DFT results

Calculations on a Ga atom (bonded to 4 O; 2.51 Å from the defect) at interstitial H (charge +1; as a hydroxyl; nearest metals Zn at 2.4 Å, Ga at 2.5 Å, In at 2.8 Å, In at 2.9 Å and Zn at 2.9 Å) in amorphous InGaZnO4 with HSE06 on r2SCAN geometries (remark: such values missed their lab check; a learned potential made the glass; includes a lasting rearrangement of the glass; the sign means little, as η is near 1) yield a nuclear quadrupole coupling constant C_Q of ⁷¹Ga of 6.2 MHz.
Calculations on a Ga atom (bonded to 4 O; 3.96 Å from the defect) at an O vacancy (charge +2; the missing O was bonded to 2 In and 2 Zn; nearest metals In at 2.0 Å, In at 2.2 Å, Zn at 2.7 Å, Zn at 3.2 Å and Zn at 3.7 Å) in In-Ga-Zn oxide (amorphous, 1:3:2 metal atomic ratio) with DFT (r2SCAN) (remark: such values missed their lab check; a learned potential made the glass) yield a nuclear quadrupole coupling constant C_Q of ⁷¹Ga of 14.2 MHz and a quadrupole asymmetry parameter η of 0.54.
Calculations on a Ga atom (bonded to 4 O; 3.97 Å from the defect) at an O vacancy holding two H (charge 0; as two H on metals; the missing O was bonded to 4 Ga; nearest metals Ga at 1.8 Å, Ga at 2.1 Å, Ga at 2.2 Å, Ga at 2.3 Å and Ga at 3.2 Å) in amorphous Ga₂O₃ with DFT (r2SCAN) (remark: such values missed their lab check; a learned potential made the glass) yield a nuclear quadrupole coupling constant C_Q of ⁷¹Ga of 10.9 MHz and a quadrupole asymmetry parameter η of 0.34.
With LAK on r2SCAN geometries, we obtain for a Ga atom (bonded to 5 O; 3.88 Å from the defect) at an O vacancy (charge +2; the missing O was bonded to 3 Ga; nearest metals Ga at 2.0 Å, Ga at 2.1 Å, Ga at 2.5 Å, In at 3.0 Å and Ga at 3.3 Å) in amorphous indium gallium oxide with an atomic In:Ga ratio of 1:5 (remark: such values missed their lab check; a learned potential made the glass) a nuclear quadrupole coupling constant C_Q of ⁷¹Ga of -14.8 MHz.
Calculations on a Ga atom (bonded to 6 O at 1.91 to 2.12 Å) in amorphous indium gallium oxide with an atomic In:Ga ratio of 1:1 (quenched, defect-free, sample ID 2) with r2SCAN with semicore states (remark: such values missed their lab check; a learned potential made the glass) yield a nuclear quadrupole coupling constant C_Q of ⁷¹Ga of 8.4 MHz.